Calculations on Ra2PbF6 (Fmm2) with r²SCAN yield a mass per unit volume of 6.95 g/cm3, a ΔE vs. competing phases of 14 meV per atom and a cohesive energy (E_coh) of 4.78 eV/atom.